Computed values

## MgS4Y8 (No. 87)
DFT-HSE06 results
density of states within about 0.4 eV of the Fermi level: 0.547 states/eV per atom

## Co3AuSb12 (R-3), neutral Co-on-Sb antisite (next to 1 Au, 1 Co and 2 Sb), 32-atom cell
DFT-PBEsol results
density of states within about 0.4 eV of the Fermi level: 0.417 states/eV per atom
spin polarisation near the Fermi level: -11.42 %
net spin moment of the cell: 2.042 μB
largest spin moment on one atom: 1.590 μB

## GeS (Amm2)
rVV10 results
density of states within about 0.4 eV of the Fermi level: 0.068 states/eV per atom

## Ti4V2C3N3 (P4mm)
DFT-PBEsol results
density of states within about 0.4 eV of the Fermi level: 0.417 states/eV per atom

## IrPTi (No. 62)
DFT-HSE06 results
density of states within about 0.4 eV of the Fermi level: 0.193 states/eV per atom

## Al9CuMoW (No. 149), point defect Sn_Al (site 4 of 4), substituted fraction x = 1/27
optB88-vdW results
density of states within about 0.4 eV of the Fermi level: 0.457 states/eV per atom

## C4Hf2TaV (No. 166), point defect Zr_Hf, substituted fraction x = 1/8
HSE12 results
density of states within about 0.4 eV of the Fermi level: 0.235 states/eV per atom

## Ga3Zr5 (No. 193), vanadium dopant on a zirconium site (8-fold site), substituted fraction x = 1/20
r2SCAN+SOC results
density of states within about 0.4 eV of the Fermi level: 0.899 states/eV per atom

## Pt2Si (No. 139), point defect Pb_Si, substituted fraction x = 1/8
HSEsol results
density of states within about 0.4 eV of the Fermi level: 0.220 states/eV per atom

## Y2AuIn8 (Cmmm), Zr substituting for Y, 1 in 6
N12 results
density of states within about 0.4 eV of the Fermi level: 0.447 states/eV per atom

## Nb2Te3 (C2/m)
DFT (LDA) results
density of states within about 0.4 eV of the Fermi level: 0.589 states/eV per atom

## Ir3RhSi4 (No. 6)
DFT-r2SCAN results
density of states within about 0.4 eV of the Fermi level: 0.343 states/eV per atom

## ordered IrGa0.75Al0.25 (No. 123), point defect Ir_Ga^{0} (site 1 of 2), supercell size: 32 atoms
DFT-PBEsol results
density of states within about 0.4 eV of the Fermi level: 0.357 states/eV per atom

## Ti4Co7Ge6 (Im-3m)
WC results
density of states within about 0.4 eV of the Fermi level: 0.772 states/eV per atom

## Ba2MgSbO6 (Fm-3m), neutral N interstitial, 30-atom cell
DFT-PBEsol results
density of states within about 0.4 eV of the Fermi level: 0.121 states/eV per atom

## NbV2 (No. 194), point defect Mo_V (6-fold site), doped with 12.5% molybdenum
WC results
density of states within about 0.4 eV of the Fermi level: 0.894 states/eV per atom

## AuCuNi2 (No. 119), point defect v_Ni^{0} (site 1 of 2), supercell size: 32 atoms
N12 results
density of states within about 0.4 eV of the Fermi level: 1.353 states/eV per atom
spin polarisation near the Fermi level: -19.74 %
net spin moment of the cell: 2.958 μB
largest spin moment on one atom: 0.222 μB

## C3Hf4N2Ta (No. 8)
DFT-PBEsol results
density of states within about 0.4 eV of the Fermi level: 0.245 states/eV per atom

## C3N3Nb2W4 (No. 156), point defect Ta_Nb (next to 6 C), doped with 16.7% tantalum
DFT-r2SCAN results
density of states within about 0.4 eV of the Fermi level: 0.247 states/eV per atom

## ordered VW0.5Mo0.5Te4 (No. 25)
r2SCAN+rVV10 results
density of states within about 0.4 eV of the Fermi level: 0.404 states/eV per atom
largest spin moment on one atom: 1.342 μB

## Ga7Ni3 (No. 229)
DFT-r2SCAN results
density of states within about 0.4 eV of the Fermi level: 0.246 states/eV per atom

## ordered Ge1.75Si1.25C (No. 1)
GFN1-xTB (tight binding) results
density of states within about 0.4 eV of the Fermi level: 0.169 states/eV per atom

## TiS (P-6m2), Al substituting for Ti, 1 in 18
DFT-r2SCAN results
density of states within about 0.4 eV of the Fermi level: 0.328 states/eV per atom

## Ti6CuAl (P-6m2), neutral Ti interstitial, 24-atom cell
DFT (LDA) results
density of states within about 0.4 eV of the Fermi level: 1.204 states/eV per atom